r²SCAN run on K2W2O7 in No. 18 finished: magnetic moment per atom = 0.00 μ_B/atom
r²SCAN+rVV10 run on Li2PbHgTe4 in No. 121, copper interstitial (Cu_i) (remark: with one Li atom pushed out of its site, may include the filling of a band) finished: binding energy of an extra copper atom to the host lattice = 0.23 eV
r²SCAN+rVV10 run on NaBiS2 in No. 43 finished: rigidity modulus = 26 GPa, E-modulus = 63 GPa
HSE run on Ge2O3 in No. 148 finished: calculated band gap Eg = 4.55 eV